Calculated properties

According to r²SCAN, Sc₂IrGe [No. 11] has an unscreened plasma energy of the conduction electrons of 3.72 eV, a lowest principal unscreened plasma frequency of 1.91 eV, a lowest plasmon energy of 14.34 eV, an αs (opaque sample) of 47 %, a T_vis of a 10 nm film of 25 % and a width of the energy range where the principal components of Re ε differ in sign of 0.00 eV.
At the r²SCAN level, Sc₃RuRh₂Ge₃ [No. 38] shows an unscreened plasma energy of the conduction electrons of 4.38 eV, a lowest principal unscreened plasma frequency of 1.49 eV, a lowest plasmon energy of 17.71 eV, an αs (opaque sample) of 44 %, a T_vis of a 10 nm film of 28 % and a width of the energy range where the principal components of Re ε differ in sign of 0.73 eV.